DD-PBE0 on HSE06 geometries gives the N-S pair (NO–SO) in monoclinic HfO$_{2}$ (P2$_{1}$/c, #14) (charge 0, spin 1/2, on the O site with 4 Hf at a mean 2.20 Å and the O site with 3 Hf at a mean 2.08 Å, about C1 symmetry, nucleus: Hf with 6 O at 2.04 to 2.27 Å and 1 S at 2.43 Å, 4.15 Å from the atom with the most spin) (remark: this charge is never the stable one; the isotropic part lacks core polarization) a Hf-177 isotropic HFCC of 16.0 MHz and a ¹⁷⁷Hf anisotropic hyperfine parameter b (A∥ = a + 2b) of 1.78 MHz.